| formula | system | theory | remark | result |
|---|---|---|---|---|
| CCHC(C)CHCHCC* dissociation into CCHCHC(C)CHC* and C* on Ru(0001) | - | rev-vdW-DF2 | - | TS bond distance of the cleaving C–C bond 1.99 Å; magnitude of the imaginary frequency at the transition state in the rigid-slab approximation 399 cm⁻¹; q_Bader(ads) at the TS -1.77 e; ΔZPE‡ (forward) -0.05 eV |
| NH3* → NH2* + H* on acac-precovered Ir(111) (3.1 acac/nm²) | 1.61 nm² cell, acac: acetylacetonate | harmonic transition-state theory on optB88-vdW//rev-vdW-DF2 | the same calculation in rev-vdW-DF2 missed its lab check on clean surfaces' barriers; the layer rearranges into a higher form than its reference, and a lower one may exist; the layer has a lower arrangement that the search missed; the layer rearranges into a lower form than its reference; the search may have missed a lower arrangement of the layer | 200 °C forward rate constant, log10(k/s⁻¹) 2.7; 300 °C forward rate constant, log10(k/s⁻¹) 4.5; 400 °C forward rate constant, log10(k/s⁻¹) 5.9 |